First-principles data

DFT-r2SCAN predicts that CsCuNiF6 (cesium copper nickel fluoride) in Imma, orthorhombic has a maximum local magnetic moment of 1.42 μ_B, a saturation magnetization of 0.00 T, a spin polarization ratio at the Fermi energy (absolute value) of 96 % and an E(lowest non-FM order) − E(FM) of -84.2 meV per magnetic atom.

DFT-r2SCAN gives Cu5Mn4O8 (copper manganese oxide) in C2/m, monoclinic (remark: the magnetic order is undecided) a net magnetization of 0.0 μB/atom.

r2SCAN+rVV10 gives Cs2Na3ScTe4 (cesium sodium scandium telluride) in C222, orthorhombic a ΔEf of -1.3 eV per atom.

DFT-PBE predicts that LuIr8 intermetallic in I4/mmm, tetragonal has a ΔEf of -0.1 eV per atom.